Computed values

formula, space group, system, method, remark, result
diamond cubic Si, Fd-3m, "S on Si's site next to interstitial N, charge +1, Cs symmetry, atom: the defect's S, with 3 Si as neighbours", r²SCAN, -, Einstein frequency along the stiffest axis (all other atoms fixed) 292 cm^-1; single-atom vibrational frequency along the axis of intermediate stiffness with all other atoms frozen 277 cm^-1; Einstein-oscillator wavenumber ν̃_E for one atom vibrating along its axis of smallest force constant in an otherwise rigid lattice 200 cm^-1
monoclinic HfO2, -, "interstitial O complexed with interstitial O, charge -2, C1 symmetry, atom: one of the defect's two O, with 1 O and 3 Hf as neighbours", r²SCAN, -, Einstein frequency along the stiffest axis (all other atoms fixed) 751 cm^-1; single-atom vibrational frequency along the axis of intermediate stiffness with all other atoms frozen 592 cm^-1; Einstein-oscillator wavenumber ν̃_E for one atom vibrating along its axis of smallest force constant in an otherwise rigid lattice 481 cm^-1
4H-SiC, P63mc, "C antisite on the Si site complexed with Si-site Ti, 4H polytype, charge 0, C1 symmetry, atom: the defect's C, with 4 C as neighbours", r²SCAN, "the defect has a further local mode, which wasn't calculated", Einstein frequency along the stiffest axis (all other atoms fixed) 721 cm^-1; single-atom vibrational frequency along the axis of intermediate stiffness with all other atoms frozen 678 cm^-1; Einstein-oscillator wavenumber ν̃_E for one atom vibrating along its axis of smallest force constant in an otherwise rigid lattice 673 cm^-1
quartz (SiO2), P3221, "interstitial O, charge -1, C1 symmetry, atom: the defect's O, with 2 Si and 1 O as neighbours", RPBE at r²SCAN's lattice, -, Einstein frequency along the stiffest axis (all other atoms fixed) 640 cm^-1
β-Si3N4, P63/m, "interstitial N, charge +2, Cs symmetry, atom: the defect's N, with 1 N and 1 Si as neighbours", r²SCAN, -, Einstein frequency along the stiffest axis (all other atoms fixed) 1494 cm^-1; single-atom vibrational frequency along the axis of intermediate stiffness with all other atoms frozen 337 cm^-1; Einstein-oscillator wavenumber ν̃_E for one atom vibrating along its axis of smallest force constant in an otherwise rigid lattice 328 cm^-1